Calculated properties

compound, space group, case, method, Os IS (vs. 189Ir source) [mm/s], Mössbauer quadrupole coupling of osmium [mm/s], electric field gradient Vzz at Os [×10²¹ V/m²], electric field gradient asymmetry η at the osmium nucleus
LaOsSi, "P4/nmm, tetragonal", 189Os Mössbauer spectroscopy, r2SCAN meta-GGA, -0.07, 11.73, 16.5, 0.00
CaMg2OsH8, P-3m1, 189Os Mössbauer spectrum, r2SCAN meta-GGA, -0.05, 0.82, 1.15, 0.00
YOsGeSi, P21/m, 189Os Mössbauer spectrum, r2SCAN meta-GGA, -0.03, -9.40, -13.2, 0.32
KCoOsP₂, "I4̄m2, tetragonal", 189Os Mössbauer spectroscopy, r2SCAN meta-GGA, -0.25, 13.37, 18.8, 0.00
YbOs₂Si₂, "I4/mmm, tetragonal", 189Os Mössbauer spectroscopy, r2SCAN meta-GGA, 0.13, 16.18, 22.7, 0.02
LuOsB₂, "Pnma, orthorhombic", 189Os Mössbauer spectroscopy, r2SCAN meta-GGA, -0.07, 12.06, 16.9, 0.68
LaOs4B4, P42/n, 189Os Mössbauer spectrum, r2SCAN meta-GGA, -0.16, 11.59, 16.3, 0.86
filled skutterudite CeOs₄P₁₂, -, 189Os Mössbauer spectroscopy, r2SCAN meta-GGA, -0.03, 11.36, 16.0, 0.00
YOsB₄, "Pbam, orthorhombic", 189Os Mössbauer spectroscopy, r2SCAN meta-GGA, 0.12, 5.04, 7.08, 0.52
GdOsRhSi₂, "I4̄m2, tetragonal", 189Os Mössbauer spectroscopy, r2SCAN meta-GGA, 0.07, 3.54, 4.96, 0.00
Fr2OsO2F4, C2/m, 189Os Mössbauer spectrum, r2SCAN meta-GGA, -0.19, -34.07, -47.8, 0.02
Ho5Os4Ge10, P4/mbm, 189Os Mössbauer spectrum, r2SCAN meta-GGA, 0.18, -6.74, -9.47, 0.76